First-principles data

Crystal & Symmetry & Case & Theory & Remark & Result \\
\hline
Rb2MnHgCl6(10-10) surface & R-3, #148 & 8.4 Å film & r²SCAN+rVV10 & not the ground state & electron affinity 3.5 eV \\
Fe3Ni4 & Immm, #71 & - & r2SCAN & - & formation energy -0.1 eV per atom \\
Ti2Ta(10-11) surface & P6/mmm, #191 & 4.5 Å film & r2SCAN & - & mean distance to the nearest neighbour 2.586 Å; distance between the film's outermost nuclei 2.079 Å \\
Ba2MgAu(11-20) surface & R3m, #160 & 9.5 Å film & vdW-DF-C09 & - & density of states within about 0.2 eV of the Fermi level 0.695 states/eV per atom \\
FeCo3Si2 & C2/m, #12 & - & r2SCAN & doubtful & volume 11 Å³ per atom \\
CaMgSc2Zn4 & R-3m, #166 & - & HSE06 & doubtful: it includes the strain energy of another functional's geometry & formation energy -0.2 eV per atom \\
Pb3SnSe4(110) surface & P4/mmm, #123 & 12.1 Å film & PBEsol & - & electron affinity 3.6 eV \\
Ca3Pd4Al4 & I-42m, #121 & substitutional zinc on the palladium site (Zn_Pd), 1 in 12 & PBEsol & - & density of states within about 0.4 eV of the Fermi level 0.463 states/eV per atom \\
Ba4AgIn(101) surface & P4/mmm, #123 & 7.9 Å film & PET-OMat-S (machine-learned potential) & - & surface energy 0.2 J/m² \\
ScRu2Bi(110) surface & Fm-3m, #225 & 9.1 Å film & rev-vdW-DF2 & - & calculated band gap 0.0 eV \\
TaNb5AsP5 & P1, #1 & neutral interstitial phosphorus (P_i), 48-atom cell, from the pure elements & MACE-MPA-0 (machine-learned potential) & - & formation energy 2.0 eV \\
Sc5SiS5(100) surface & C2/m, #12 & 16.5 Å film & PBEsol & - & density of states within about 0.2 eV of the Fermi level 0.297 states/eV per atom \\